Calculated properties

| Crystal | System | Theory | Remark | Core-level F 1s binding energy (from the vacuum level of the adsorbate-free surface, calibrated to one measured line) [eV] |
|---|---|---|---|---|
| hydroxylated m-HfO₂(1̄11) slab with 2.3 singly coordinated and 2.3 bridge-bonded OH groups per nm² of surface | F atom (bonded to Hf of the surface) of reacted XeF2 (split into Xe (on Hf) and 2 × F (on Hf)), at a coverage of 0.76/nm² | HSE06 ΔSCF on r2SCAN+rVV10 geometries | its lab check passed, but had no case like this; other products may be lower | 688.61 |